Computed values

According to HSE06, L12 PdCu3 (space group Pm-3m) (remark: doubtful: it includes the strain energy of another functional's geometry) has a ΔEf of -0.16 eV atom⁻¹.
At the vdW-DF-C09 level, monoclinic KTlLi4Nb2S8 (space group Pm) (remark: doubtful: it includes the strain energy of another functional's geometry) shows a ΔEf of -1.25 eV atom⁻¹.
According to PBEsol, ScAl3C3 (space group P63/mmc) has a ΔEf of -0.39 eV atom⁻¹.
According to PET-OMAD-S (machine-learned potential), cubic W3Mo (space group Pm-3n) has a ΔEf of 0.13 eV atom⁻¹.
At the LDA level, RbIn4I5 (space group I4/m) shows a ΔEf of -0.91 eV atom⁻¹.
According to SG4, trigonal Cu2NbAs2 (space group P-3m1) has a ΔEf of -0.11 eV atom⁻¹.
According to PBEsol+D3(BJ), orthorhombic CdGePAs (space group I2_12_12_1) has a ΔEf of 0.00 eV atom⁻¹.
According to r2SCAN, trigonal YZrAu2Ge2 (space group P3m1) (remark: doubtful: it relaxed to a cell whose proportions differ from the given one's by over 8%) has a ΔEf of -0.71 eV atom⁻¹.
At the HSE06 level, tetragonal Na2InAlSe4 (space group I-4) shows a ΔEf of -1.07 eV atom⁻¹.
According to PET-OMat-S (machine-learned potential), tetragonal ScRhPt2 (space group P4/mmm) has a ΔEf of -0.92 eV atom⁻¹.
At the r2SCAN+rVV10 level, tetragonal RhNi2Co3 (space group P4/mmm) shows a ΔEf of 0.03 eV atom⁻¹.
At the HSE06 level, GdIr2Ga2 (space group I4/mmm) shows a ΔEf of -0.83 eV atom⁻¹.
According to MACE-MPA-0 (machine-learned potential), Ca2Zn3STe4 (space group R3m) has a ΔEf of -0.92 eV atom⁻¹.
At the PBEsol level, rhombohedral NaLi2Au3C6 (space group R32) shows a ΔEf of 0.31 eV atom⁻¹.
According to r2SCAN+D3(BJ), trigonal Al3As3Si3SeS2 (space group P31m) has a ΔEf of -0.55 eV atom⁻¹.
According to r2SCAN, trigonal BaZrV2O8 (space group P-3m1) has a ΔEf of -3.08 eV atom⁻¹.
According to PET-OMat-S (machine-learned potential), rhombohedral In2Sc2AlN5 (space group R3m) has a ΔEf of -0.86 eV atom⁻¹.
At the LDA level, monoclinic Zn3CdSSe2Te (space group Cm) (remark: doubtful: it includes the strain energy of another functional's geometry) shows a ΔEf of -0.57 eV atom⁻¹.
At the r2SCAN level, rhombohedral CsSr2O6I (space group R3) shows a ΔEf of -1.85 eV atom⁻¹.
According to MACE-MPA-0 (machine-learned potential), Hf2Si3C5 (space group I-4m2) has a ΔEf of -0.13 eV atom⁻¹.
At the r2SCAN level, tetragonal CdCN2 (space group I-4m2) shows a ΔEf of 0.02 eV atom⁻¹.
At the r2SCAN level, Ti6Ga2N (space group I4/mmm) shows a ΔEf of -0.76 eV atom⁻¹.
At the r2SCAN+D3(BJ) level, zinc-blende BeSe (space group F-43m) shows a ΔEf of -0.93 eV atom⁻¹.
According to MS0, triclinic MnPtO4 (space group P-1) (remark: doubtful: it includes the strain energy of another functional's geometry) has a ΔEf of -1.25 eV atom⁻¹.